Computed values

Within RPBE, Au diffusion in bulk Cu (remark: the same calculation in r2SCAN missed its lab check) is found to have an energy difference between substitutional Au and the most stable state of Au there of 0.00 eV and a substitutional gold–copper vacancy pair energy relative to the most stable gold state there of 0.87 eV.